DFT results

At the rev-vdW-DF2 level, adsorbed BHCl on Rh(100) (remark: some starts fell apart, so it may be short-lived) shows a net Bader charge on the adsorbate of -0.04 e, a work function change on adsorption (one adsorbate per 1.16 nm²) of -0.06 eV and a highest harmonic wavenumber of the adsorbate of 2516 cm-1.
At the r2SCAN+rVV10 level, InMe3 adsorbed on α-cristobalite SiO2(101) with 4.9 Si-H per nm² (not dissociated, surface concentration 0.61E14 cm-2) shows a net Bader charge on the adsorbate of -0.01 e and a vacuum level shift on adsorption of 0.13 eV.
According to rev-vdW-DF2, Ru(cymene)(chd) adsorbed on Ru(10-15) precovered with 5.9 CO per nm² (1.69 nm² cell, chd: 1,3-cyclohexadiene, cymene: p-cymene) (remark: an adsorbate's ring lies on the surface, and has nearly left its metal) has a net Bader charge on the adsorbate of -0.17 e, a work function change on adsorption of -1.64 eV and a highest harmonic wavenumber of the adsorbate of 3096 cm-1.
At the rev-vdW-DF2 level, CH2CH2I adsorbed on Ir(111) precovered with 2.5 Me-amd per nm² (1.61 nm² cell, Me-amd: N,N'-dimethylacetamidinate) shows a net Bader charge on the adsorbate of -0.29 e, a work function change on adsorption of 0.58 eV and a highest harmonic wavenumber of the adsorbate of 3054 cm-1.